Simulation summary

compound & symmetry & case & method & remark & result \\
\hline
Rb3Cu8S6 & C2/m & r2SCAN structure, axes b < c < a & LAK & - & mean Fermi velocity 2.08 ×10⁵ m/s \\
single Ag atom on free-standing ML 1H-WSe2 with a pair of nearest-neighbour vacant Se columns & - & - & r²SCAN+rVV10 & not checked against measurements & barrier to pass through the sheet from where it lands 2.00 eV \\
amorphous InGaZnO4 of low density (5.24 g/cm³) & - & random atom, defect-free & HSE06 ΔSCF on r²SCAN geometries & not checked against measurements; a learned potential made the glass & core-level O 1s binding-energy shift (relative to its element's mean in the defect-free film, mean over the 4 sites where it's bonded to 1 Ga and 2 Zn) -0.07 eV; core-level O 1s binding-energy shift (relative to its element's mean in the defect-free film, mean over the 3 sites where it's bonded to 2 In and 1 Ga) -0.04 eV; core-level O 1s binding-energy shift (relative to its element's mean in the defect-free film, mean over the 7 sites where it's bonded to 2 In and 2 Zn) -0.24 eV; core-level O 1s binding-energy shift (relative to its element's mean in the defect-free film, mean over the 6 sites where it's bonded to 1 In and 2 Ga) 0.31 eV; core-level O 1s binding-energy shift (relative to its element's mean in the defect-free film, mean over the 13 sites where it's bonded to 1 In, 1 Ga and 1 Zn) -0.15 eV; core-level O 1s binding-energy shift (relative to its element's mean in the defect-free film, mean over the 3 sites where it's bonded to 1 In, 1 Ga and 2 Zn) 0.21 eV \\
short-circuited Pt(111)/Pca2_1-ZrO2(001)/Pt(111) heterostructure & - & film: 8 cation layers, single domain, electrodes: FCC Pt strained to film, interfaces: abrupt, polarization reference: cubic fluorite & self-consistent HSE06 on r²SCAN+rVV10 geometries & the same calculation in HSE06 missed its lab check; the electrode is strained by up to 5.3%; an electrode reconstructed; a hybrid is unreliable in the metal & electron barrier (interface that the polarization points away from) 3.16 eV; electron barrier (interface that the polarization points toward) 3.23 eV; hole barrier (interface that the polarization points away from) 2.36 eV; hole barrier (interface that the polarization points toward) 2.29 eV \\
wurtzite AlN alloyed with Lu at 50% of the cation sites & - & zero stress, one Al24Lu24N48 special quasirandom structure (SQS), single-domain & PBEsol & not checked against measurements & elastic constant C11 233 GPa; elastic constant C12 136 GPa; elastic constant C13 126 GPa; elastic constant C33 153 GPa; elastic constant C44 86 GPa \\
otherwise clean Si(001)-2×1 & - & reaction Ga(C2H5)2* → GaC2H5* + H* + C2H4(g) (β-hydride elimination; the group's β H atom goes to a surface Si atom that is three or more bonds from its site) at the two atoms of one dimer (Si-Ga(C2H5)2 and Si-H), 2.36 nm² cell & rev-vdW-DF2//r²SCAN+rVV10 & not checked against measurements; the initial surface has a lower form; the surface rearranged as it relaxed & reaction energy (to the separated products) -0.03 eV; reaction energy (to the adsorbed products, before desorption) -0.40 eV \\
electron-impact fragmentation of SiCl(OH) gas into the positive ion SiCl⁺ and the negative ion OH⁻ & - & - & CCSD(T)//ωB97X-D3(BJ) & not checked against measurements & thermochemical threshold energy at 0 K 10.83 eV \\
amorphous indium gallium zinc oxide with an atomic ratio of In:Ga:Zn = 1:3:2 & - & In atom (bonded to 6 O; 3.85 Å from the defect) at an O vacancy holding two H (charge 0; as two H on metals; the missing O was bonded to 1 Ga and 3 Zn; nearest metals Ga at 1.8 Å, Zn at 2.0 Å, Zn at 2.2 Å, Zn at 2.2 Å and Ga at 3.0 Å) & r²SCAN & such values missed their lab check, which had only other elements; a learned potential made the glass; the sign means little, as η is near 1 & quadrupole coupling C_Q of ¹¹⁵In -284 MHz; field-gradient asymmetry η 0.92 \\
initially bare rutile SnO2(110), after adsorbing 2.3 HCl per nm² & - & removal of one surface atom as H2O(g), 1.29 nm² cell & r²SCAN+rVV10 & not checked against measurements; an upper bound; sensitive to the slab's thickness & removal energy (at the easiest site found, with any ligands taken from the surface) 3.83 eV \\
formation of cyclo[CCCHCHCHCH]* and H* from cyclo[CCHCHCHCHCH]* on the Ru(10-11) facet & - & - & RPBE//rev-vdW-DF2 & - & activation barrier from the adsorbed reactant 0.50 eV \\
reactant complex for gas-phase oxidative addition of HI to RhCl(PF3)2 to give RhHClI(PF3)2 & - & singlet spin state & PBE0-D3(BJ)//ωB97X-D3(BJ) & not checked against measurements & enthalpy at 298 K relative to the separated reactants -80.5 kJ/mol \\
OH- and H-covered (10-10) face of GaN (one OH on each topmost gallium, one H on each topmost nitrogen) & - & etch step *Ga + *OH + HCl(g) + H2O(g) → *Ga-Cl + H2O(g) + H2O(g) (HCl turning OH into H2O, with H2O as the proton's relay), supercell cross-section 0.99 nm² & transition-state theory on r²SCAN+rVV10 & not checked against measurements; the products lie above the transition state & log10 of the rate constant of crossing the barrier in s⁻¹ (from an intermediate, 25 °C) 7.5; log10 of the rate constant of crossing the barrier in s⁻¹ (from an intermediate, 250 °C) 10.0; log10 of the rate constant of crossing the barrier in s⁻¹ (from an intermediate, 600 °C) 11.4 \\
perovskite CaTiO3:La,Al (6 La_Ca + 6 Al_Ti per 8 f.u.) & - & one quasi-random cell, stress-free, space group Amm2 & r²SCAN+rVV10 & not checked against measurements & mean bond length of Ti 1.932 Å; shortest bond of Ti 1.888 Å; effective coordination number of Ti 5.9; largest displacement of Ti from its ideal site 0.08 Å; largest displacement of O from its ideal site 0.42 Å \\
CCHCO adsorbed on Rh(111) & - & - & rev-vdW-DF2 & - & net Bader charge on the adsorbate -0.69 e; work function change on adsorption (one adsorbate per 1.01 nm²) -0.10 eV; highest harmonic wavenumber of the adsorbate 3037 cm-1 \\
gaseous RuI & - & name: ruthenium monoiodide & r²SCAN-D4//ωB97X-D3(BJ) & not checked against measurements; not a one-electron transition, so may not be a spectrum's first strong band; probably a little low, as the bonds to iodine come out too short & anion vertical detachment energy 1.72 eV \\
Pca2₁ ZrO2 with La on 3.12% and Ta on 3.12% of the cation sites & - & stress-free, Zr30LaTaO64 SQS supercell, one configuration & LDA & - & mean static permittivity (at fixed strain) 25.4; static permittivity along the long axis a (at fixed strain) 21.9; static permittivity along b (at fixed strain) 27.8; static permittivity along the polar axis c (at fixed strain) 26.6 \\
beta-Si3N4 & P63/m & As on Si's site, charge -2, spin 1/2, about C1 symmetry, nucleus: As with 2 N at 1.88 to 1.91 Å, part of the defect and with the most spin & HSE06 & this charge is never the stable one; the isotropic part lacks core polarization; in a test radical the isotropic part was over 25% off the all-electron value & principal ⁷⁵As hyperfine value (smallest in size) -114 MHz; principal ⁷⁵As hyperfine value (middle in size) -130 MHz; principal ⁷⁵As hyperfine value (largest in size) 621 MHz \\
amorphous In-Ga-Zn oxide (In:Ga:Zn = 5:1:3) & - & O atom (bonded to 1 In, 1 Ga and 2 Zn; 2.52 Å from the defect) at an O vacancy holding two H (charge +2; as one H on metal and a hydroxyl; the missing O was bonded to 3 In and 1 Ga; nearest metals Ga at 1.8 Å, In at 2.3 Å, In at 2.3 Å, In at 2.3 Å and In at 3.5 Å) & HSE06 on r²SCAN geometries & such values missed their lab check; a learned potential made the glass & quadrupole coupling C_Q of ¹⁷O 3.24 MHz \\
gas-phase DEA process e⁻ + Ni(OAc) → Ni + OAc⁻ & - & - & B2GP-PLYP-D3(BJ)//ωB97X-D3(BJ) & not checked against measurements & thermochemical threshold energy at 0 K 0.80 eV \\
amorphous In2O3 & - & O atom (bonded to 4 In at 2.12 to 2.40 Å), defect-free, quenched sample 3 & r²SCAN with semicore states & such values missed their lab check; a learned potential made the glass & quadrupole coupling C_Q of ¹⁷O -2.51 MHz \\
native oxide of Co metal (wurtzite CoO(0001) model, 5.7 bridging OH groups per nm²) & - & reaction O-H* + HfCp(OMe)3 → O-Hf(OMe)3* + CpH (HfCp(OMe)3 = (cyclopentadienyl)trimethoxohafnium), simulation cell cross-section 1.40 nm² & r²SCAN+rVV10 & not checked against measurements; other bonds change too & reaction energy (from the separated reactants to the adsorbed products) -2.14 eV; reaction energy (from the separated reactants to the separated products) -1.65 eV; desorption energy of the gaseous product 0.49 eV \\
amorphous MoO3 with 4.1 OH per nm² (a model of molybdenum's native oxide) & - & reaction C2H5O* → C2H4 + OH* at a full inhibitor layer of ethanol (bound by EtOH + OH* → C2H5O* + H2O; 3.4 per nm²), 1.46 nm² cell & transition-state theory on ωB97M-V//r²SCAN+rVV10 & r2SCAN+rVV10 missed its lab check on layers' densities and losses; from a constrained structure, not a true saddle; one patch of a glass that a learned potential made; the loss may only thin the layer; with estimated vibrations & log10 of the net rate per site in s⁻¹, ignoring competing reactions (150 °C) -8.2; log10 of the net rate per site in s⁻¹, ignoring competing reactions (250 °C) -4.1; log10 of the net rate per site in s⁻¹, ignoring competing reactions (350 °C) -1.3; log10 of the net rate per site in s⁻¹, ignoring competing reactions (450 °C) 0.8 \\
PtAl & #198 & freestanding [100]-oriented nanowire, 0.48 nm in diameter,, wire stoichiometry Al3Pt3, 6 atoms in the 1D unit cell & r²SCAN & not checked against measurements; partly reconstructed from the ideal cut & excess energy over the bulk crystal (0 K) 1.424 eV/atom; excess energy per nominal surface area (0 K) 1.87 J/m² \\
4H-silicon carbide & #186 & O(i)–H(i), 4H polytype, charge 0, spin 1/2, about C1 symmetry, nucleus: Si with 4 C at 1.87 to 1.90 Å, 2.75 Å from the atom with the most spin & HSE06 & this charge is never the stable one; the isotropic part lacks core polarization & principal ²⁹Si hyperfine value (smallest in size) -2.17 MHz; principal ²⁹Si hyperfine value (middle in size) 4.83 MHz; principal ²⁹Si hyperfine value (largest in size) 5.01 MHz \\
a-CaMgSi2O6 & - & reaction Mg-O + H2O → Mg-OH + H-O of one molecule with one Mg-O bond, at one 1.97 Å bond picked as typical, with the attacked Mg bonded to 6 O, and the leaving O to 1 Si, 1 Mg and 1 Ca at angles of 101° and 129° to the bond, before the molecule comes & r²SCAN+rVV10 & a learned potential made the glass & Bader charge of the attacked Mg 1.69 e; Bader charge of the leaving O -1.61 e \\
CH adsorbed on Ir(111) & - & - & optB88-vdW//rev-vdW-DF2 & the same calculation in rev-vdW-DF2 missed its lab check & formation energy (against CH4(g) and H2(g)) 0.49 eV \\
gas-phase DEA channel PO(OH) + e⁻ → PO + OH⁻ & - & - & r²SCAN-D4//ωB97X-D3(BJ) & not checked against measurements & thermochemical threshold energy at 0 K 3.03 eV \\
N(CH3)2 transfer from adsorbed Al(N(CH3)2)F to the Al/Ni-terminated NiAl(110) surface leaving adsorbed AlF & - & - & harmonic transition-state theory on r²SCAN+rVV10//rev-vdW-DF2 & the same calculation in rev-vdW-DF2 missed its lab check on barriers & log10 of the forward rate constant in s⁻¹ (200 °C) 1.5; log10 of the forward rate constant in s⁻¹ (300 °C) 3.4; log10 of the forward rate constant in s⁻¹ (400 °C) 4.8; log10 of the backward rate constant in s⁻¹ (300 °C, per site at unit coverages) 11.2 \\
MoF5 on H-precovered Mo(110) (10.7 H/nm²) & - & cell cross-section 1.12 nm^2 & RPBE//rev-vdW-DF2 & the same calculation in rev-vdW-DF2 missed its lab check on clean surfaces; an adsorbed state may be short-lived; it may split as it lands & change in adsorption energy from the clean surface (positive if weaker) 1.15 eV \\
a 6-atom Ta cluster on Cu(100) & - & unreacted with the surface & PBEsol & the same calculation in r2SCAN+rVV10 missed its lab check; a larger cell may hold a lower, longer shape; rests on an intact structure that is metastable against reacting with the surface & energy of the heaped or upright form less the flat-lying form 0.23 eV \\
amorphous indium gallium zinc oxide with an atomic ratio of In:Ga:Zn = 3:1:2 & - & H atom (of a hydroxyl; nearest O at 0.972 and 2.23 Å; its O has In at 2.17 Å (which has 5 O), In at 2.29 Å (5 O), In at 2.38 Å (5 O)) at an O vacancy holding two H (charge +2; as one H on metal and a hydroxyl; the missing O was bonded to 4 In; nearest metals In at 2.0 Å, In at 2.2 Å, In at 2.3 Å, In at 2.5 Å and Ga at 3.5 Å) & HSE06 on r²SCAN geometries & such values missed their lab check, which had only other elements; a learned potential made the glass; includes a lasting rearrangement of the glass & quadrupole coupling C_Q of ²H 0.282 MHz; field-gradient asymmetry η 0.04 \\
BN (boron nitride) & #216 & Mn_B at the (111) CTB, rotation-type twin, total supercell charge -1 & PBEsol on r²SCAN geometries & not checked against measurements & segregation energy (on the site nearest the fault plane, negative if bound, from the side of the polar fault on which the guest's energy is lower) -0.075 eV; segregation energy (on the lowest site near the fault, negative if bound, from the side of the polar fault on which the guest's energy is lower) -0.087 eV \\